Calculated properties

* Cu₂CrS₄, point defect Au_Cu in a sheet, 1 in 8: hybrid DFT (HSE06) E_vac − E_CBM 4.7 eV
* GeSi₂ in No. 141, (110) facet, 8.3 Å film, hydrogen-capped: DFT (r2SCAN) E_vac − E_CBM 3.5 eV
* Mg₂Al₂Se₅ in No. 164, two-dimensional (2D) nanosheet, 2 layers: mTASK E_vac − E_CBM 1.9 eV
* SbBO₃ in No. 2, two-dimensional (2D) nanosheet, 4 layers: rev-vdW-DF2 E_vac − E_CBM 2.9 eV
* InAlSe₂ in No. 160, (112̄0) facet, 5.6 Å film: hybrid DFT (HSE06) E_vac − E_CBM 3.9 eV
* Pb3Sn2S4Se in I4mm, (100) surface, 6.2 Å film: optB88-vdW (remark: doubtful: the cells may differ in a second way, such as a distortion that only some of them made, so their differences needn't come from the stated change) E_vac − E_CBM 3.9 eV
* YScCS in No. 160, (112̄0) facet, 5.3 Å film: r²SCAN+D3(BJ)-ATM E_vac − E_CBM 2.9 eV
* Sr₂Mn₂SnO₈ in No. 12, (110) facet, 15.5 Å film: DFT (r2SCAN) E_vac − E_CBM 3.3 eV
* AuGaSe2 in Pna21, (100) surface, 10.1 Å film: DFT (r2SCAN) (remark: doubtful: this method may have relaxed the cell to another structure than the given one) E_vac − E_CBM 4.6 eV
* Rb₂LiCrBr₆ in No. 164, (101̄0) facet, 18.9 Å film: DFT (LDA) E_vac − E_CBM 3.9 eV
* Rb2Cd2SSe2 in C2/m, (110) surface, 8.1 Å film: DFT (r2SCAN) E_vac − E_CBM 2.1 eV
* SrZn2F6 in P-31m, (11-20) surface, 10.6 Å film: hybrid DFT (HSE06) E_vac − E_CBM 2.7 eV
* InGaPSb in No. 25, (100) facet, 10.5 Å film: DFT-PBEsol E_vac − E_CBM 4.1 eV
* HfZrS2Se2 in P21/m, sheet, 2 layers: r²SCAN+D3(BJ)-ATM (remark: doubtful: the k-points may have missed a band edge, or a crossing of bands) E_vac − E_CBM 5.2 eV
* Cu₂SnBr₆, point defect Cu_Sn⁰ in a sheet, 36-atom cell: hybrid DFT (HSE06) E_vac − E_CBM 6.4 eV
* ZnPS₃, two-dimensional (2D) nanosheet: hybrid DFT (HSE06) E_vac − E_CBM 3.0 eV
* KCaBrI₂ in No. 11, (010) facet, 6.9 Å film: DFT (LDA) E_vac − E_CBM 2.4 eV
* W₂RuSe₄ in No. 2, (001) facet, 13.4 Å film: DFT-PBEsol E_vac − E_CBM 4.7 eV
* RhAsS in No. 198, (110) facet, 8.1 Å film: HSEsol E_vac − E_CBM 4.3 eV
* BaIrSbO6 in P312, (11-20) surface, 10.6 Å film: hybrid DFT (HSE06) E_vac − E_CBM 4.7 eV
* K₂Na₂HgAs₂ in No. 166, (112̄0) facet, 8.0 Å film: MS0 E_vac − E_CBM 2.4 eV
* InSbSSe2, neutral Se vacancy (next to 3 Sb) in a sheet, 35-atom cell: DFT-PBEsol (remark: doubtful) E_vac − E_CBM 4.6 eV
* KNa₂VO₄, film, in (100) orientation,, about 14 Å thick (on the ordered crystal's own axes), with S for the outermost O: DFT (r2SCAN) E_vac − E_CBM 4.3 eV
* MgBiS₂Br in No. 12, (100) facet, 6.3 Å film: HISS E_vac − E_CBM 3.8 eV